Within hybrid DFT (HSE06), the hydrogen–oxygen-vacancy complex in the vicinity of the Si(001)–SiO2 interface (located in Si, interface 1 at a distance of 0.3 Å) (remark: one site in one model; not checked against measurements) is found to have a hydrogen binding energy relative to the interstitial 2.3 Å inside amorphous SiO2, with the Fermi level at the silicon valence band maximum (positive if bound) of 0.58 eV and a hydrogen binding energy relative to the interstitial 2.3 Å inside amorphous SiO2, with the Fermi level at the middle of the Si band gap (positive if bound) of 0.58 eV.